Calculated properties

VASP (PBEsol with hybrid band edges) run on GaAs, doped with 10^18.02 cm⁻³ Be, grown at 800 °C with anion share 0.15 finished: log10 of the holes per cm³ = 17.98, log10 of the compensating charge per cm³ = 13.17, log10 of the solubility per cm³ = 19.49, supersaturation = -0.633 eV
HSE (25% exact exchange in Si, 33% in Ge) defect energies with mass action run on silicon containing 10^19.5 boron atoms per cm³, grown in a 10^−2 bar hydrogen atmosphere at 1200 °C and then heat-treated at 475 °C finished: log10 of the holes per cm³ = 19.50, log10 of the solubility per cm³ = 19.68, supersaturation = -0.0864 eV
VASP (PBEsol) run on solid solution of 47 mol% GaAs in GaP, Be-doped at a level of 10^19.15 cm⁻³, after growth at 600 °C with anion share 0.7 finished: log10 of the holes per cm³ = 19.15, acceptor level = 0.0303 eV, supersaturation = -0.337 eV
HSE with exchange set by host (25% Si, 33% Ge) run on Si grown at 1200 °C and doped with Ga to 10^19.42 cm⁻³ finished: log10 of the holes per cm³ = 19.42, log10 of the compensating charge per cm³ = 12.51, log10 of the solubility per cm³ = 20.06, supersaturation = -0.333 eV
HSE (33% exact exchange) defect energies in mass action run on GaAs, doped with 10^17 cm⁻³ Zn, grown at 475 °C with anion share 0.33 and 10^−1 bar of hydrogen, annealed at 475 °C finished: log10 of the holes per cm³ = 16.98, supersaturation = -0.573 eV
VASP (PBEsol) run on CuAlO2, doped with 10^20.7 cm⁻³ Mg and 10^17.4 cm⁻³ Ag, grown at 700 °C with anion share 0.6 and copper share 1 and 10^−0.5 bar of hydrogen (remark: hydrogen from H2 or its compound with the anion, whichever gives it the lower chemical potential) finished: log10 of the holes per cm³ = 18.90, acceptor level = 0.541 eV, log10 of the compensating charge per cm³ = 12.35, supersaturation = -0.494 eV
HSE (33% exact exchange) defect energies in mass action run on GaSb with 40% AlSb, doped with 10^18.85 cm⁻³ Be, grown at 700 °C with anion share 0.85 and 10^−3 bar of hydrogen, annealed at 350 °C finished: log10 of the holes per cm³ = 18.85, log10 of the compensating charge per cm³ = 15.7, log10 of the solubility per cm³ = 19.97, supersaturation = -0.471 eV
VASP (PBEsol with hybrid band edges) run on 4H-SiC crystal grown in hydrogen (10^−1 bar, 2200 °C, anion share 0.5) with Al incorporated at 10^20.5 cm⁻³ and then heat-treated at 1200 °C (remark: hydrogen from H2 or its compound with the anion, whichever gives it the lower chemical potential) finished: log10 of the holes per cm³ = 17.81, log10 of the compensating charge per cm³ = 19.07, supersaturation = 0.177 eV